Calculations on a sheet of PbZnO2 (P4mm) (2 layers) with DFT (PBE) yield a hole mass (harmonic mean over directions) of 0.540 m_e. Calculations on the orthorhombic FeNiB2 (100) surface (Pmn21) (9.2 Å film) with RPBE (remark: doubtful) yield a work function of 4.8 eV. With PBE+D3, we obtain for a Te atom occupying an As lattice site in orthorhombic Al4P3As (Amm2) (under -1.2% of biaxial strain in the (001) plane, 1 in 4) a substitution energy of 1.2 eV. Calculations on a B atom occupying a C lattice site in rhombohedral TaNbC2 (R-3m) (1 in 14) with MACE-MPA-0 (machine-learned potential) yield a substitution energy of -0.3 eV. Calculations on the monoclinic LiSbSe2 (010) surface (Cm) (8.4 Å film) with DFT-LDA yield a mean distance to the nearest neighbour of 2.569 Å, a distance between the film's outermost nuclei of 5.585 Å and a shortest distance between two atoms of 2.512 Å. With HSE06@PBE, we obtain for the (110) surface of zinc-blende GaP (F-43m) (15.6 Å film) an electron affinity of 3.9 eV. Measurements on the (110) surface of GaP (F-43m) find an electron affinity of 3.45 eV (single crystal, (110) face, cleaved surface, approximate preliminary value, photoemission). With PET-MAD-S 1.6 (machine-learned potential), we obtain for cubic SnSi3C4 (P-43m) a bulk modulus of 191 GPa. With DFT (PBEsol), we obtain for a neutral O vacancy (next to 1 Ge, 1 Hf and 1 Sn) in Hf2SnGeO8 (Immm) (36-atom cell, from the pure elements) a formation energy of 4.3 eV. With r2SCAN meta-GGA, we obtain for the B20 NiSi (001) surface (P213) (9.0 Å film) (remark: doubtful: it includes the strain energy of another functional's geometry) a surface energy of 1.0 J/m2. With r2SCAN meta-GGA, we obtain for a two-dimensional crystal of monoclinic HfS3 (P21/m) (2 layers) an electron affinity of 4.7 eV. With DFT (PBEsol), we obtain for the wurtzite ZnSe (10-10) surface (P63mc) (6.9 Å film) an electron affinity of 3.8 eV. In experiments on ZnSe (F-43m), the electron affinity is 4.09 eV (approximate value). With DFT (PBEsol), we obtain for the (11-20) surface of MnFeNi (P3m1) (4.9 Å film) (remark: doubtful) a work function of 4.6 eV. With DFT (PBEsol), we obtain for orthorhombic MgGaAlO4 (Imma) a calculated widest gap near the Fermi level of 3.896 eV and a calculated gap between filled and empty levels of 3.896 eV. With HSE06@PBE, we obtain for PbCl2-type BaF2 a calculated band gap of 9.4 eV. Measurements on BaF2 (fluorite, Fm-3m) find a band gap of 10.59 eV (low temperature). Calculations on hexagonal FeNbSe4 (P-6m2) with rev-vdW-DF2 yield a density of states within about 0.4 eV of the Fermi level of 0.666 states/eV per atom, a spin polarisation near the Fermi level of -12.13 % and a largest spin moment on one atom of 1.570 μB. Calculations on Co substituting for Cu (8-fold site) in BaCu3Ga4 (P4/mmm) (8.33% Co) with vdW-DF-cx yield a density of states within about 0.4 eV of the Fermi level of 0.457 states/eV per atom. Calculations on a Hg atom occupying an Al lattice site in tetragonal LaAlO3 (I4/mcm) (1 in 8) with DFT (PBEsol) yield a calculated widest gap near the Fermi level of 3.076 eV and a calculated gap between filled and empty levels of 0.115 eV. Experiment gives undoped LaAlO3 (perovskite) a band gap of 5.6 eV (d-state bandgap). Calculations on a P atom occupying a N lattice site in zincblende GaN (F-43m) (1 in 16) with HSE06@PBE yield a calculated widest gap near the Fermi level of 2.251 eV and a calculated gap between filled and empty levels of 2.251 eV. In the lab, undoped GaN (zincblende, F-43m) shows a band gap of 3.23 eV (298 K). Calculations on a Ge atom occupying a Ga lattice site (next to 2 As and 2 P) in orthorhombic Ga4P3As (Amm2) (1 in 16) with r2SCAN meta-GGA yield a calculated widest gap near the Fermi level of 1.307 eV and a calculated gap between filled and empty levels of 0.000 eV. Measurements on GaP0.75As0.25 (alloy, F-43m) find a band gap of 2.12 eV (300 K, indirect, single-crystal epitaxial film, optical measurement). With DFT (PBE), we obtain for the beta-Ga2O3 (110) surface (C2/m) (9.0 Å film) a mean distance to the nearest neighbour of 1.858 Å, a distance between the film's outermost nuclei of 8.251 Å and a shortest distance between two atoms of 1.814 Å. Calculations on the CuPt-ordered GaAlAs2 (11-20) surface (R3m) (4.0 Å film) with HSE06@PBE yield an ionization energy of 5.8 eV. With DFT-LDA, we obtain for rhombohedral PbMnI4 (R-3m) a largest spin moment on one atom of 4.766 μB. Calculations on Cd substituting for Mg (next to 3 Ge and 9 Mg) in Mg5Ge (R32) (1 in 20) with RPBE (remark: doubtful: it includes the strain energy of another functional's geometry) yield a substitution energy of -0.2 eV. Calculations on the rhombohedral In2PSb (11-20) surface (R-3m) (8.0 Å film) with DFT (PBE) yield a mean distance to the nearest neighbour of 2.760 Å, a distance between the film's outermost nuclei of 6.337 Å and a shortest distance between two atoms of 2.573 Å. Calculations on ScGaAlInO6 (R3) with DFT-LDA yield a bulk modulus of 214 GPa. Calculations on the orthorhombic MoCo2B4 (001) surface (Immm) (6.2 Å film) with r2SCAN meta-GGA (remark: doubtful: it includes the strain energy of another functional's geometry) yield a surface energy of 2.6 J/m2. Calculations on a two-dimensional crystal of monoclinic PbGeSi6C6Sn2 (Pm) (2 layers) with DFT-LDA yield a density of states within about 0.2 eV of the Fermi level of 0.178 states/eV per atom. Calculations on Bi substituting for Se in Te2Se (C2) (1 in 8) with optB88-vdW yield a calculated gap between filled and empty levels of 0.000 eV. Calculations on Co3Al2Fe (P-3m1) with EAM (force field) yield a shear modulus (Hill average) of 58.26 GPa, a Young's modulus (Hill average) of 156.1 GPa, a highest zone-centre vibration of the computed cell of 352.0 cm⁻¹, an energy of mixing from CoAl and CoFe in the Pm-3m structure of -78.84 meV/atom, a Poisson's ratio (Hill average) of 0.340 and a longitudinal speed of sound in a polycrystal of 6.122 km/s. With r2SCAN meta-GGA, we obtain for a two-dimensional crystal of monoclinic NbW3S8 (Cm) (2 layers) a work function of 6.0 eV. With r2SCAN meta-GGA, we obtain for the orthorhombic LaSi (100) surface (Cmcm) (9.2 Å film) a work function of 3.3 eV. With LAK, we obtain for a neutral vacancy on the Ge sublattice in half-Heusler TiPtGe (24-atom cell, from the pure elements) (remark: doubtful: it includes the strain energy of another functional's geometry) a formation energy of 3.6 eV.